Calculated properties

ordered CdSe₀.₅Te₀.₅ (P4/nmm), (100) surface plane, slab thickness = 6.3 Å
functional: r²SCAN
E_surf: 0.55 J/m^2

Zn5SSe3Te (Imm2), (010) surface, 8.0 Å film
functional: GGA-PBEsol
E_surf: 0.38 J/m^2

Nb₂GeS (Imm2), (010) surface plane, slab thickness = 5.2 Å
functional: GGA-PBE
remark: doubtful: it includes the strain energy of another functional's geometry
E_surf: 1.93 J/m^2

FeCoPd2 (Pmmm), (110) surface, 4.4 Å film
functional: PW91
remark: doubtful: it includes the strain energy of another functional's geometry
E_surf: 1.70 J/m^2